Simulation summary

BaSrTe₂ (R3m), neutral barium-on-strontium antisite defect (BaSr), 28-site supercell
functional: HSE06
calculated widest gap near the Fermi level: 2.497 eV
calculated gap between filled and empty levels: 2.497 eV

W₄Mo₃C₇ (P6̄m2)
functional: HSE06
bulk modulus: 410 GPa

V₅Mo₂, (100)-oriented slab, roughly 9 Å in thickness, a {332} face of the cubic parent, outermost vanadium substituted with niobium
functional: HSE06
work function: 3.49 eV

Mg2ZnCdTe4 (I-4)
functional: HSE06
hole mass (harmonic mean over directions): 0.332 m_e
energy of mixing from MgZnTe2 and MgCdTe2 in the I-42d structure: 2.242 meV/atom

Ca₃MgAg₂ (P4/mmm)
functional: PBEsol
elastic constant C33: 41.88 GPa
elastic constant C44: 20.55 GPa
Poisson's ratio (Hill average): 0.291
longitudinal speed of sound in a polycrystal: 3.834 km/s
transverse speed of sound in a polycrystal: 2.082 km/s
elastic Debye temperature: 232.9 K

Ca₂MgCo₂ (C2/m)
functional: MACE-MPA-0 (machine-learned potential)
remark: doubtful: it relaxed to a cell whose proportions differ from the given one's by over 8%
bulk modulus: 34 GPa

HgZnSeTe (R3m), neutral zinc-on-mercury antisite defect (ZnHg) (next to 3 Se and 1 Te), 32-atom simulation cell, with respect to the elemental phases
functional: r2SCAN
defect formation energy: -0.91 eV

ScV₂B₆ (101̄0) surface (P6/mmm), 18.1 Å thin film
functional: LDA
remark: doubtful: it includes the strain energy of another functional's geometry
surface energy: 4.52 J/m²

Co₂Fe₃Ni₃ (P4mm)
functional: HSE03
net moment: 1.89 μB per atom

RbAuTe (112̄0) surface (P6₃/mmc), 4.7 Å thin film
functional: MGGAC
ionization potential: 4.04 eV

Mg₂Pd₅Al (100) surface (Pbam), 10.8 Å thin film
functional: vdW-DF2
density of states within about 0.2 eV of the Fermi level: 0.310 states/eV per atom

In₃S₄ (I4₁/amd), tungsten incorporated on the indium sublattice (WIn) (6-fold site), 1 out of 12
functional: HSE06
density of states within about 0.4 eV of the Fermi level: 0.206 states/eV per atom